| Compound | Case | Functional | Remark | Core-level Hf 4f7/2 binding energy (from the vacuum level of the adsorbate-free surface, calibrated to one measured line) [eV] |
|---|---|---|---|---|
| (-111)-oriented monoclinic HfO2 after surface hydroxylation (2.3 × 10¹⁴ terminal and 2.3 × 10¹⁴ bridging OH groups/cm²) | surface Hf atom (bonded to 6 O and H, and to C of the adsorbate; 1.8 Å below the adsorbate-free surface's top heavy atom) beside intact adsorbed BMe3, coverage 0.76 per nm² | HSE06 ΔSCF on r2SCAN+rVV10 geometries | its lab check passed, but had no case like this; its calibration, in a metal, may not carry over; less sure for a transition metal in a compound | 21.51 |